{"compound": "Pca21-phase HfO₂ in which Ce fills adjacent cation planes normal to a in turn, on 12.5% of the cation sites", "system": "stress-free, Hf28Ce4O64 cell", "method": "r2SCAN+rVV10", "lattice constant a [Å]": 5.276, "lattice constant b [Å]": 5.073, "lattice constant c [Å]": 5.093}
{"compound": "polar Pca2₁ phase of Hf₀.₅Zr₀.₅O₂ with 9.38 cat.% Ba and compensating vacancies on 4.69% of O sites", "system": "stress-free, one quasi-random Zr15Hf14Ba3O61 cell", "method": "LDA", "remark": "not checked against measurements; a more distorted form of the stress-free polar phase is lower", "lattice constant a [Å]": 5.238, "lattice constant b [Å]": 5.026, "lattice constant c [Å]": 5.124}
{"compound": "zinc blende Al0.67Sc0.33N with Ti on 4.17% of the cation sites and C on 4.17% of the anion sites", "system": "stress-free, one quasi-random Al30Sc16Ti2C2N46 cell", "method": "r2SCAN", "remark": "not checked against measurements", "lattice constant a [Å]": 4.555}
{"compound": "rock salt Al0.83Sc0.17N with compensating vacancies on 4.17% of the cation sites and compensating vacancies on 4.17% of the N sites", "system": "stress-free, one quasi-random Al38Sc8N46 cell", "method": "LDA", "lattice constant a [Å]": 4.105}